DFT results

Crystal, Space group, Method, Result
MgSnP2, "I-42d, tetragonal", r2SCAN+rVV10, density 3.43 g/cm³; energy above competing phases -4 meV/atom; cohesive energy 3.50 eV/atom
MgAg2In, "Fm-3m, cubic", r²SCAN, density 7.87 g/cm³; energy above competing phases -9 meV/atom; cohesive energy 2.62 eV/atom; states at Fermi level 0.20 per eV per atom
MgNi3Si2, "P63/mmc, hexagonal", r²SCAN, density 5.80 g/cm³; energy above competing phases 24 meV/atom; cohesive energy 4.64 eV/atom; states at Fermi level 0.40 per eV per atom
Ti2GeO6, Ibam, r²SCAN, density 2.83 g/cm³; energy above competing phases 119 meV/atom; cohesive energy 6.07 eV/atom